First-principles data

With DD-RSH-CAM, we obtain for Si_Zn in chalcopyrite-type ZnSiP2 a (2+/+) level relative to the valence band maximum of 1.36 eV, a (2+/+) level's depth below the conduction band minimum of 0.67 eV, a (+/0) level relative to the valence band maximum of 1.90 eV and a donor ionization energy (+/0) of 0.13 eV.
With DD-RSH-CAM, we obtain for Li_Zn in Hg3ZnS4 (#215) a (+/−) level relative to the valence band maximum of 0.39 eV and a (+/−) level's depth below the conduction band minimum of 0.89 eV.
With HSE06, we obtain for the (V_Ge–F_O) defect complex in alpha-quartz GeO2 (#152) (remark: F_O–v_Ge(+1) can rearrange into a lower defect; F_O–v_Ge can rearrange into a lower defect) a (+/0) level relative to the valence band maximum of 2.77 eV and a donor ionization energy (+/0) of 2.69 eV.
With r2SCAN with HSE06 band edges, we obtain for H_i in TlAlSiO4 (#62) a (+/−) level relative to the valence band maximum of 4.00 eV and a (+/−) level's depth below the conduction band minimum of 0.83 eV.
With r2SCAN with HSE06 band edges, we obtain for Be_B in Ag2AlBSe4 (#82) an acceptor ionization energy (0/−) of 0.12 eV and a (0/−) level's depth below the conduction band minimum of 2.24 eV.
Calculations on Al on Si's site in 3C-SiC (F-43m) with DD-RSH-CAM yield an acceptor ionization energy (0/−) of 0.18 eV and a (0/−) level's depth below the conduction band minimum of 2.28 eV. In experiments on SiC (3C, F-43m), the defect level above the valence band is 254 meV (for Al, acceptor, cubic site, photoluminescence) and the defect level above the valence band is 200 meV, or 0.2 eV (for Al, acceptor, approximate value, Hall effect).
With r2SCAN with HSE06 band edges, we obtain for Cl_S in Sc2S3 (#12) (Wyckoff 4i, at 0.26 0 0.76 in direct coordinates) a (+/0) level relative to the valence band maximum of 1.90 eV and a donor ionization energy (+/0) of 0.01 eV.
With HSE06, we obtain for Al_Ca in CaAl2O4 (#11) a (+/0) level relative to the valence band maximum of 4.87 eV, a donor ionization energy (+/0) of 2.02 eV, an acceptor ionization energy (0/−) of 5.18 eV, a (0/−) level's depth below the conduction band minimum of 1.70 eV, a (−/2−) level relative to the valence band maximum of 6.61 eV and a (−/2−) level's depth below the conduction band minimum of 0.27 eV.
Calculations on Al on Zn's site in Ca3Cu2Zn2As4 (P-3m1) with r2SCAN with HSE06 band edges yield a (+/0) level relative to the valence band maximum of 0.66 eV and a donor ionization energy (+/0) of 0.01 eV.
Calculations on Se_Al in chalcopyrite AgAlSe2 (#122) with r2SCAN with HSE06 band edges yield a (+/0) level relative to the valence band maximum of 0.76 eV, a donor ionization energy (+/0) of 1.55 eV, an acceptor ionization energy (0/−) of 1.22 eV, a (0/−) level's depth below the conduction band minimum of 1.09 eV, a (−/2−) level relative to the valence band maximum of 2.18 eV and a (−/2−) level's depth below the conduction band minimum of 0.13 eV.
With r2SCAN, we obtain for Mg on Sc's site next to a vacancy of Sc in cubic Sc2O3 (Ia-3) (remark: Mg_Sc–v_Sc(+1) can rearrange into a lower defect; the host may rearrange around Mg_Sc–v_Sc(+1)) a (+/0) level relative to the valence band maximum of 0.20 eV.
With HSE06, we obtain for Nb_Mo in MoTe2 (#187) (2h position, fractional coordinates 1/3, 2/3, 0.32) (remark: further charges may be stable) an acceptor ionization energy (0/−) of 0.27 eV and a (0/−) level's depth below the conduction band minimum of 1.01 eV.